[DFT (LDA)] In2Te5 (space group I4/m), -4.5% biaxial strain in the (001) plane: wavenumber of the lowest-lying optical phonon at the Brillouin zone centre (negative if imaginary) = 34.93 cm⁻¹
[DFT-HSE06] Ga2In2NSb3 (space group Pmm2): computed VBM–CBM gap = 0.0 eV
[HISS] SnPtPd2 (space group P4/mmm), ε_biax = -1.5% in the (001) plane (remark: without LO-TO splitting): highest optical phonon frequency at Γ = 216 cm⁻¹
[B1WC] Li3PSe4 (space group P-43m), on the lattice of Li3PS4: computed VBM–CBM gap = 3.0 eV
[DFT-r2SCAN] Ag2LiAsSe4 (space group I-4): computed VBM–CBM gap = 0.7 eV
[optPBE-vdW] GaTiSr2N (space group P4/mmm): enthalpy of formation = -0.6 eV atom⁻¹
[DFT-r2SCAN] Ru2GeSi (space group Fm-3m): near-Fermi-level density of states (DOS, window half-width ≈ 0.2 eV) = 0.170 states/eV per atom, mean Fermi speed = 9.049 10⁵ m/s
[r2SCAN+D3(BJ)] Al3Ga3TeSe2S3 (space group P31m), ε_biax = +1% in the (0001) plane: unit cell dimension a = 6.513 angstrom, lattice parameter c = 8.022 angstrom, mass per unit volume = 3.785 g/cm3, mean nearest-neighbour distance = 2.416 angstrom, minimum distance from Al to its nearest neighbors = 2.358 angstrom, longest Al–neighbour distance in the first coordination sphere = 2.469 angstrom